Calculated properties

1. polar Pca2_1 HfO2(001) slab between the (110) faces of two molybdenum electrodes shorted together, 8 cation planes thick, bcc Mo strained to fit the film, abrupt single-domain model, polarization counted from cubic fluorite, with 1 O added for each outermost cation at its top interface, polarized toward the top interface: PBEsol on r2SCAN+rVV10 geometries (remark: not checked against measurements) out-of-plane electric field in the film (negative if it opposes the polarization) 0.2 MV/cm